PET-OMAD-S (machine-learned potential) gives Ca3 La1 Pt2 Si2 (space group Pm) a Hill shear modulus of 20.66 GPa, an E_VRH of 55.51 GPa, a highest phonon frequency at q = 0 for the cell used in the calculation of 337.9 cm⁻¹, an alloy formation enthalpy from the P21/m parent compounds Ca2PtSi and La2PtSi of 1.280 meV per atom, a ν_VRH of 0.344 and a vL (polycrystal) of 3.770 km s⁻¹.

DFT-r2SCAN predicts that Ni1 O6 Sb1 Sr2 (space group Fm-3m) has a DOS within ~0.4 eV of EF of 0.158 states/eV per atom, a Hill shear modulus of 101.5 GPa, an E_VRH of 253.5 GPa, a C11 of 302.6 GPa, a C12 of 100.4 GPa and a C44 of 101.9 GPa.

DFT-PBEsol gives substitutional nickel on the niobium site (NiNb) in L10 NbIr (sublattice concentration 1/16) (remark: doubtful) a substitution energy of 0.55 eV.

r2SCAN+D3(BJ) gives substitutional arsenic on the tellurium site (AsTe) (site 2 of 3) in 1T'-TaTe2 (space group C2/m) (sublattice concentration 1/18) (remark: doubtful: the cells may differ in a second way, such as a distortion that only some of them made, so their differences needn't come from the stated change) a substitution energy of 0.47 eV.

DFT-r2SCAN predicts that neutral fluorine at an interstitial site (F_i) in ordered InP0.125As0.75Sb0.125 (space group Pmm2) (32-site supercell) has a theoretical HOMO-LUMO gap of 0.000 eV.

DFT-HSE06 gives a neutral vacant nitrogen site (VN) (site 1 of 3) in N5 Ti6 (space group C2/m) (N-rich case, periodic cell with 33 atoms) (remark: doubtful: it includes the strain energy of another functional's geometry) a formation enthalpy of 3.43 eV.

DFT-HSE06 gives a (0 1 0)-oriented Cd2 Se1 Te2 Zn1 surface (space group Cm) (thickness t = 6.6 Å) a mean distance to the closest neighbouring atom of 2.573 Å, a vertical distance between the film's topmost and bottommost nuclei of 4.940 Å and a smallest interatomic separation of 2.391 Å.

HSE06+D3(BJ) gives S2 Se3 Te1 Ti3 (space group Cm) a theoretical band gap of 0.00 eV.